Simulation summary

4H-SiC (space group P6₃mc), B(Si) center, 4H polytype, charge 0, spin 1/2, on the hexagonal site of Si, about Cs symmetry, nucleus: C with 3 Si at 1.86 Å, with the most spin by DFT-HSE06 → isotropic ¹³C hyperfine coupling constant 80.2 MHz, axial component b of the carbon-13 hyperfine tensor (A∥ = a + 2b) 52.0 MHz, atomic spin population (Voronoi partitioning) 0.580 electrons, local s-channel spin population (PAW-sphere projection) 0.021 electrons, PAW-sphere p spin population of the atom 0.295 electrons
diamond (C), As(C) center, charge 0, spin 1/2, about C3v symmetry, nucleus: C with 4 C at 1.53 to 1.55 Å, 4.38 Å from the atom with the most spin, mean of 3 alike by DD-PBE0 on HSE06 geometries (remark: the cell is far too small for this state) → isotropic ¹³C hyperfine coupling constant 36.7 MHz, axial component b of the carbon-13 hyperfine tensor (A∥ = a + 2b) 0.34 MHz, atomic spin population (Voronoi partitioning) 0.008 electrons